DFT results

Calculations on monoclinic Sn$_{2}$BaO$_{3}$ in C2/c with vdW-DF2 yield a lowest optical-branch frequency at the BZ center (negative for an imaginary mode) of 42.93 1/cm. Calculations on cubic PdRuSi$_{2}$ in Fm$\bar{3}$m with MACE-MPA-0 (machine-learned potential) yield a lowest optical-branch frequency at the BZ center (negative for an imaginary mode) of 94.26 1/cm. With r2SCAN, we obtain for ScIn2AlN4 in C2/m a lowest optical-branch frequency at the BZ center (negative for an imaginary mode) of 133.8 1/cm, an orientationally averaged electronic relative permittivity ε$_{r}$,∞ of 7.533 and a direction-averaged n(0) of 2.745. Calculations on tetragonal ZnPb$_{3}$Se$_{4}$ in I$\bar{4}$2m (constrained to the Hg$_{3}$ZnSe$_{4}$ lattice) with r2SCAN yield a lowest optical-branch frequency at the BZ center (negative for an imaginary mode) of -83.84 1/cm. Calculations on monoclinic SnRb$_{2}$Cl$_{2}$I$_{4}$ in C2/m with PET-OMat-S (machine-learned potential) yield a lowest optical-branch frequency at the BZ center (negative for an imaginary mode) of 10.89 1/cm. With PET-OMat-S+D3(BJ) (machine-learned potential), we obtain for AgHS in Aem2 (-0.75% biaxial strain in the (100) plane) a lowest optical-branch frequency at the BZ center (negative for an imaginary mode) of 40.80 1/cm. With r2SCAN, we obtain for AlSb (under biaxial strain of +1.6% in the (110) plane) a lowest optical-branch frequency at the BZ center (negative for an imaginary mode) of 303.7 1/cm, an average lattice thermal conductivity at 300 K of 65.18 W m-1 K-1 and a direction-averaged lattice contribution to the thermal conductivity at 300 K with every element isotopically pure of 70.60 W m-1 K-1. In the lab, AlSb (F-43m) shows a thermal conductivity of 60 W/(m K) (298 K, undoped). Calculations on monoclinic PtTaSe$_{3}$Te in Cm (ε$_{biax}$ = -3.6% in the (100) plane, all other strains zero) with r2SCAN+D3(BJ) yield a lowest optical-branch frequency at the BZ center (negative for an imaginary mode) of 74.36 1/cm. With PBEsol, we obtain for tetragonal CuIr$_{2}$Ta in I4/mmm a lowest optical-branch frequency at the BZ center (negative for an imaginary mode) of 136.8 1/cm, an ab-plane electron-phonon resistivity at 300 K of 16.55 micro-ohm cm, a c-axis resistivity due to electron-phonon scattering at 300 K of 7.214 micro-ohm cm, an electron-phonon interaction constant lambda of 0.323 and a 300 K electron mean free path of 8.253 nm. With r2SCAN+D3(BJ), we obtain for monoclinic BiSbTe$_{3}$ in P2/m (at 1.5 GPa) a lowest optical-branch frequency at the BZ center (negative for an imaginary mode) of 37.69 1/cm. With rev-vdW-DF2, we obtain for tetragonal HgBa$_{2}$ in I4/mmm a lowest optical-branch frequency at the BZ center (negative for an imaginary mode) of 57.71 1/cm. With PBEsol, we obtain for orthorhombic Mg$_{3}$PbSSe$_{3}$ in Pmm2 a lowest optical-branch frequency at the BZ center (negative for an imaginary mode) of 28.32 1/cm, an orientationally averaged electronic relative permittivity ε$_{r}$,∞ of 5.792 and a direction-averaged n(0) of 2.407. Calculations on monoclinic ZnC$_{4}$H$_{4}$O$_{4}$ in C2 with PBEsol yield a lowest optical-branch frequency at the BZ center (negative for an imaginary mode) of 95.10 1/cm, an orientationally averaged electronic relative permittivity ε$_{r}$,∞ of 2.525 and a direction-averaged n(0) of 1.589. Calculations on trigonal Y$_{2}$Cs$_{2}$S$_{3}$Te in P3m1 (under biaxial strain of -3% in the (0001) plane) with r2SCAN yield a lowest optical-branch frequency at the BZ center (negative for an imaginary mode) of 39.24 1/cm, an orientationally averaged electronic relative permittivity ε$_{r}$,∞ of 5.303 and a direction-averaged n(0) of 2.303. With PBEsol, we obtain for orthorhombic ZrHf$_{2}$N in Cmmm a lowest optical-branch frequency at the BZ center (negative for an imaginary mode) of 119.8 1/cm, an electron-phonon interaction constant lambda of 0.247 and a 300 K electron mean free path of 9.180 nm. With PBEsol, we obtain for tetragonal ordered In$_{2.5}$Ga$_{0.5}$S$_{4}$ in I$\bar{4}$ (at 8 GPa) a lowest optical-branch frequency at the BZ center (negative for an imaginary mode) of -60.17 1/cm. Calculations on orthorhombic ordered Ba$_{0.5}$Sr$_{0.5}$O$_{2}$ in Cmmm (under biaxial strain of -1% in the (100) plane) with LDA yield a lowest optical-branch frequency at the BZ center (negative for an imaginary mode) of -135.4 1/cm, an orientationally averaged electronic relative permittivity ε$_{r}$,∞ of 3.601 and a direction-averaged n(0) of 1.897. With PET-MAD-S 1.6 (machine-learned potential), we obtain for cubic IrW$_{7}$ in Pm$\bar{3}$ a lowest optical-branch frequency at the BZ center (negative for an imaginary mode) of 102.3 1/cm. With r2SCAN+D3(BJ), we obtain for monoclinic Hf$_{2}$GeS$_{4}$Se$_{2}$ in Cm (constrained to the Hf$_{2}$ZrS$_{4}$Se$_{2}$ lattice) a lowest optical-branch frequency at the BZ center (negative for an imaginary mode) of 54.00 1/cm. Calculations on cubic perovskite MoBaO$_{3}$ (ε$_{biax}$ = +3.6% in the (001) plane, all other strains zero) with HSE06 yield a lowest optical-branch frequency at the BZ center (negative for an imaginary mode) of 116.9 1/cm. Calculations on orthorhombic HfO$_{2}$ in Pnma with r2SCAN yield a lowest optical-branch frequency at the BZ center (negative for an imaginary mode) of 51.07 1/cm, an average lattice thermal conductivity at 300 K of 13.85 W m-1 K-1 and a direction-averaged lattice contribution to the thermal conductivity at 300 K with every element isotopically pure of 13.90 W m-1 K-1. Experimentally, HfO2 (monoclinic, P21/c) has a thermal conductivity of 1.14 W/(m K). With r2SCAN, we obtain for wurtzite BeSe a lowest optical-branch frequency at the BZ center (negative for an imaginary mode) of 101.2 1/cm, an average lattice thermal conductivity at 300 K of 83.24 W m-1 K-1, an in-plane (⊥ c) lattice thermal conductivity at 300 K of 83.70 W m-1 K-1, a κ$_{ph}$ ∥ c at 300 K of 82.32 W m-1 K-1 and a direction-averaged lattice contribution to the thermal conductivity at 300 K with every element isotopically pure of 193.1 W m-1 K-1. With PBEsol, we obtain for tetragonal TiCu$_{4}$Te$_{4}$ in I$\bar{4}$2m ([110] axis strained uniaxially by +0.75%) a lowest optical-branch frequency at the BZ center (negative for an imaginary mode) of 61.81 1/cm. With r2SCAN, we obtain for rhombohedral TlLaNa$_{2}$I$_{6}$ in R3 (at 1 GPa) a lowest optical-branch frequency at the BZ center (negative for an imaginary mode) of 26.51 1/cm, an orientationally averaged electronic relative permittivity ε$_{r}$,∞ of 3.940, a direction-averaged n(0) of 1.985 and a birefringence (n$_{e}$ − n$_{o}$) of -0.005. With LDA, we obtain for tetragonal AuPdZr$_{4}$ in I422 a lowest optical-branch frequency at the BZ center (negative for an imaginary mode) of 94.08 1/cm. Calculations on trigonal VTe$_{2}$ in P$\bar{3}$m1 with r2SCAN+rVV10 yield a lowest optical-branch frequency at the BZ center (negative for an imaginary mode) of 103.2 1/cm. Calculations on trigonal Sn$_{6}$STe$_{5}$ in P$\bar{3}$m1 with N12 yield a lowest optical-branch frequency at the BZ center (negative for an imaginary mode) of -64.08 1/cm. Calculations on monoclinic Ta$_{2}$CdO$_{6}$ in C2/m with PBEsol yield a lowest optical-branch frequency at the BZ center (negative for an imaginary mode) of 79.29 1/cm, an orientationally averaged electronic relative permittivity ε$_{r}$,∞ of 4.525 and a direction-averaged n(0) of 2.127. Calculations on Cs2K2CdP2 in R-3m with r2SCAN yield a lowest optical-branch frequency at the BZ center (negative for an imaginary mode) of 36.70 1/cm, an average lattice thermal conductivity at 300 K of 0.780 W m-1 K-1, an in-plane (⊥ c) lattice thermal conductivity at 300 K of 0.834 W m-1 K-1, a κ$_{ph}$ ∥ c at 300 K of 0.674 W m-1 K-1 and a direction-averaged lattice contribution to the thermal conductivity at 300 K with every element isotopically pure of 0.782 W m-1 K-1. With PBEsol, we obtain for tetragonal Al$_{2}$GaInN$_{4}$ in I$\bar{4}$ (under biaxial strain of -1.5% in the (001) plane) a lowest optical-branch frequency at the BZ center (negative for an imaginary mode) of 172.2 1/cm. Calculations on monoclinic ordered Mg$_{0.25}$Cd$_{0.75}$Se in C2/m with PET-OMat-S (machine-learned potential) yield a lowest optical-branch frequency at the BZ center (negative for an imaginary mode) of 33.02 1/cm. With Stillinger-Weber (force field), we obtain for rhombohedral ZnHg$_{3}$STe$_{3}$ in R3m (ε$_{biax}$ = +2.4% in the (11$\bar{2}$0) plane, all other strains zero) a lowest optical-branch frequency at the BZ center (negative for an imaginary mode) of 55.30 1/cm.